DFT results

Compound; Symmetry; Functional; Mean electron mass [electron masses]
H2TeO3; P1, #1; DFT-r2SCAN; 0.86
InGaSn2O6; R3, #146; DFT-PBE; 1.09
BaCd2P2; P-3m1; DFT (LDA); 0.14
As2O3; Fdd2, #43; DFT-PBEsol; 1.16